formula & symmetry & case & method & result \\
\hline
Al$_{3}$AgBa & I4mm & neutral Al vacancy ($\mathrm{V_{Al}}$) (4-fold site), 25-atom cell & r²SCAN & average outward movement of the atoms coordinating the defect site 0.040 Å; max. displacement of host atoms 0.420 Å \\
Fe$_{2}$La$_{2}$O$_{3}$S$_{2}$ & I4/mmm & (100) surface, 5.9 Å film & SevenNet-0 (machine-learned potential) & surface formation energy 0.87 J/m^2 \\
Ta13Nb3 & Amm2 & - & HISS & density of electronic states g(E) within roughly 0.4 eV on either side of the Fermi level 1.047 states/eV per atom \\
Fr2Na3LiP2 & Pm & - & HSE06 & FrNa$_{2}$P–FrLi$_{2}$P mixing energy (Pmmn endmembers as reference) 29.87 meV/atom \\